DFT results

When the (0001) Fe₆Ga surface [R3̄m, no. 166] (5.7-Å-thick slab) is calculated with r2SCAN, the mean distance to the nearest neighbour is 2.431 Å, the distance between the film's outermost nuclei is 4.917 Å and the shortest distance between two atoms is 2.410 Å. When the (100) surface of IrF4 [Fdd2] (9.4 Å film) is calculated with PBEsol, the mean distance to the nearest neighbour is 1.874 Å, the distance between the film's outermost nuclei is 10.43 Å and the shortest distance between two atoms is 1.833 Å. When the (010) LaYFe₂CGe₂ surface [Cm, no. 8] (10.0-Å-thick slab) is calculated with PBEsol, the mean distance to the nearest neighbour is 2.156 Å, the distance between the film's outermost nuclei is 8.174 Å and the shortest distance between two atoms is 1.743 Å. When the (10-10) surface of Ni6Ge2Si [P-62m] (16.7 Å film) is calculated with PBEsol, the mean distance to the nearest neighbour is 2.325 Å, the distance between the film's outermost nuclei is 14.96 Å and the shortest distance between two atoms is 2.262 Å. We ran r2SCAN on the (010) surface of Ag2Te3 [Immm] (13.0 Å film) and found that its mean distance to the nearest neighbour is 2.760 Å, its distance between the film's outermost nuclei is 12.09 Å and its shortest distance between two atoms is 2.675 Å. When the (101̄1) Pd₂Sn₄Sb surface [R3̄m, no. 166] (7.7-Å-thick slab) is calculated with r2SCAN, the mean distance to the nearest neighbour is 2.768 Å, the distance between the film's outermost nuclei is 6.753 Å and the shortest distance between two atoms is 2.692 Å. When the (010) Sc₄CoSb surface [C2/c, no. 15] (12.2-Å-thick slab) is calculated with r2SCAN, the mean distance to the nearest neighbour is 2.659 Å, the distance between the film's outermost nuclei is 10.16 Å and the shortest distance between two atoms is 2.542 Å. We ran r2SCAN on the (11-20) surface of In5P3As2 [R-3m] (7.8 Å film) and found that its mean distance to the nearest neighbour is 2.640 Å, its distance between the film's outermost nuclei is 6.227 Å and its shortest distance between two atoms is 2.604 Å. When the (001) surface of TaV5W6 [Immm] (13.0 Å film) is calculated with r2SCAN, the mean distance to the nearest neighbour is 2.627 Å, the distance between the film's outermost nuclei is 10.92 Å and the shortest distance between two atoms is 2.577 Å. We ran r2SCAN on the (100) SrPdAgAs₂ surface [P4/nmm, no. 129] (4.4-Å-thick slab) and found that its mean distance to the nearest neighbour is 2.657 Å, its distance between the film's outermost nuclei is 2.619 Å and its shortest distance between two atoms is 2.467 Å. We ran r2SCAN on the (100) surface of AgAl3 [Pmmn] (8.7 Å film) and found that its mean distance to the nearest neighbour is 2.714 Å, its distance between the film's outermost nuclei is 7.282 Å and its shortest distance between two atoms is 2.660 Å. We ran r2SCAN on the (001) surface of SrBiAs [Cmcm] (4.3 Å film) and found that its mean distance to the nearest neighbour is 2.862 Å, its distance between the film's outermost nuclei is 2.247 Å and its shortest distance between two atoms is 2.369 Å.